First-principles data

According to optB88-vdW, orthorhombic La2GaAl4Si (space group Amm2) (remark: doubtful: it includes the strain energy of another functional's geometry) has a mixing energy relative to La2GaAl5 and La2GaSi5 in the Amm2 structure of -24.11 meV/atom.